Computed values

r2SCAN run on tungsten(IV) telluride, sheet finished: calculated band gap = 1.1 eV
PBE run on cubic SrHfO3 (Pm-3m) finished: calculated band gap = 3.7 eV; vs lab value: band gap 6.1 eV (cubic perovskite)
GW (G0W0 from PBE) run on cubic tripotassium bismuthide (Fm-3m, No. 225) finished: calculated band gap = 0.7 eV
RPBE run on PdNi2Sn (Fm-3m, No. 225) finished: calculated band gap = 0.0 eV
HSE06@PBE run on Ga2AlP2As (P3m1, No. 156), -2.4% (0001) biaxial strain finished: calculated band gap = 1.7 eV
HSE06@PBE run on Ge2Si (P3m1, No. 156), ε = +1.5% along [11-20], all other strain components zero (remark: doubtful: the k-points may have missed a band edge, or a crossing of bands) finished: calculated band gap = 0.9 eV
PBE+U+D3 run on CuSbOS (R3m, No. 160), under 4 GPa finished: calculated band gap = 0.9 eV
HSE06@PBE run on cubic potassium cadmium trifluoride (Pm-3m, No. 221) finished: calculated band gap = 5.0 eV
HSE06@PBE run on W2Mo2S7Se (P3m1), -1.5% biaxial strain in the (0001) plane, other dimensions held finished: calculated band gap = 1.2 eV
rev-vdW-DF2 run on 1T-PtSe2 (P-3m1), on the lattice of PtS2 finished: calculated band gap = 0.0 eV; vs lab value: PtSe2 (1T, P-3m1): band gap 0.62 eV (film, bilayer, scanning tunneling spectroscopy)
GFN1-xTB (tight binding) run on GeSi5N8 (Pm, No. 6), -1.5% (001) biaxial strain finished: calculated band gap = 4.0 eV
LDA+U run on PbZrO3 (Pm-3m), on the lattice of PbTiO3 finished: calculated band gap = 2.4 eV